formula & space group & method & energy relative to the P-42m order [meV/atom] \\
\hline
LiAg2TaSe4 & P222 & r²SCAN & 53.88 \\